tungsten (Im-3m), randomly placed Ru atoms on W sites, 12.0 defects per 100 lattice sites | PBEsol | calculated density 18.9 g/cm³ | ΔV/V0 vs. the defect-free crystal with equal site count (uncertainty ≥ 0.5 percentage points) -1.4 %
iridium (Fm-3m), randomly placed Sn atoms on Ir sites, 2.9 defects per 100 lattice sites | PBEsol | calculated density 22.2 g/cm³ | ΔV/V0 vs. the defect-free crystal with equal site count (uncertainty ≥ 0.5 percentage points) 1.0 %
molybdenum (Im-3m), randomly placed Ge atoms on Mo sites, 3.0 defects per 100 lattice sites | PBEsol | calculated density 10.4 g/cm³ | ΔV/V0 vs. the defect-free crystal with equal site count (uncertainty ≥ 0.5 percentage points) -0.2 %
tetragonal (P42/nmc) Hf0.5Zr0.5O2 with Mg on 3.12% of the cation sites and Ta on 6.25% of the cation sites, stress-free, one quasi-random Zr15Hf14Ta2MgO64 cell | r2SCAN+rVV10 (remark: the tetragonal cell is distorted, and is tetragonal only on average; the atoms moved further after the cell was relaxed, which leaves some stress) | theoretical density 8.246 g/cm³ | effective polar vibrational mode frequency 207 cm^-1
tetragonal (P42/nmc) Hf0.5Zr0.5O2 with La on 3.12% of the cation sites and H on 1.56% of the anion sites, stress-free, one quasi-random Zr16Hf15LaO63H cell | r2SCAN+rVV10 | theoretical density 8.146 g/cm³ | effective polar vibrational mode frequency 183 cm^-1
Ru60Si15O25 (amorphous), quenched from the melt | PBEsol (remark: its elements have begun to separate, so it may depend on the cell's size; not fully relaxed; a learned potential made the glass) | mass density ρ 8.67 g/cm³
tetragonal (P42/nmc) HfO2 with Si on 6.25% of the cation sites and Sn on 6.25% of the cation sites, stress-free, one quasi-random Hf28Si2Sn2O64 cell | r2SCAN+rVV10 (remark: the tetragonal cell is distorted, and is tetragonal only on average) | theoretical density 9.905 g/cm³ | effective polar vibrational mode frequency 240 cm^-1
Al (Fm-3m), randomly placed Mo atoms on Al sites, 2.9 per 100 lattice sites | PBEsol | calculated density 3.00 g/cm³ | ΔV/V0 vs. the defect-free crystal with equal site count (uncertainty ≥ 0.5 percentage points) -1.0 %
solid Hf(C12H28N2Si2)2 (C12H28N2Si2 has SMILES C[Si](C)(C)[N-]C1CCCCC1[N-][Si](C)(C)C), molecular crystal, space group P31, 3 formula units per primitive cell, hypothetical crystal structure derived from that of the Zr analogue | rev-vdW-DF2 | crystal density 1.362 g/cm³ | lattice constant a 10.271 Å | lattice constant c 27.692 Å
solid Ce(C13H23)3 (C13H23 has SMILES C=C(C=C([CH2-])C(C)(C)C)C(C)(C)C), 2 formula units per primitive cell of the P-1 molecular crystal | rev-vdW-DF2 | crystal density 1.215 g/cm³
solid Ga2(C8H5F3NO)2(OtBu)4 (C8H5F3NO has SMILES [O-]C(=Cc1ccccn1)C(F)(F)F), molecular crystal, space group P21/c, 4 formula units per primitive cell, hypothetical packing copied from the Al analogue | rev-vdW-DF2 | crystal density 1.478 g/cm³ | lattice repeat distance along the unique axis 20.170 angstrom
solid La(C9H15O2)3(phen) (C9H15O2 has SMILES CC(C)C(=O)C=C([O-])C(C)C), hypothetical molecular crystal isostructural with its dysprosium counterpart, space group P21/c, 4 formula units per primitive cell | rev-vdW-DF2 | crystal density 1.326 g/cm³ | lattice repeat distance along the unique axis 24.538 angstrom
Sc,Cl-codoped monoclinic ZrO2 (P21/c) with Sc on 6.25% of cation sites and Cl on 3.12% of anion sites, fully relaxed, single Zr30Sc2O62Cl2 SQS | r2SCAN+rVV10 | theoretical density 5.738 g/cm³ | effective polar vibrational mode frequency 338 cm^-1